DFT results

[r2SCAN+rVV10] AgAu₃I₈Rb₂ (space group #15): shear modulus = 7.2 GPa, Young's modulus E = 18.8 GPa, Poisson's ratio = 0.31, crystallographic density D_x = 6.18 g cm⁻³, inverse volume compressibility = 16.3 GPa, universal anisotropy index A^U = 0.60
[r2SCAN+rVV10] AlBaPdSr (space group #160): on-site magnetic moment m_Ba = 0.06 μ_B, on-site magnetic moment m_Pd = 0.06 μ_B, on-site magnetic moment m_Al = 0.04 μ_B
[r2SCAN+rVV10 shifted to the HSE06 gap] BrCuSe₂ (space group #14): calculated energy difference ΔE (absorption onset minus band gap) = 0.11 eV, direct absorption onset at α = 10 μm⁻¹ = 2.04 eV, α at 589 nm (direct transitions only) = 14 per μm, photovoltaic efficiency limit of a 0.5 μm film from direct optical transitions = 26.0 %
[DFT (r2SCAN)] Hf₂MoPt (space group #225): hafnium 5d occupation number per atom = 2.9, band center ε_5d − E_F of occupied Hf states = -2.69 eV, molybdenum 4d occupation number per atom = 5.6, band center ε_4d − E_F of occupied Mo states = -1.66 eV, platinum 5d occupation number per atom = 8.7, band center ε_5d − E_F of occupied Pt states = -4.58 eV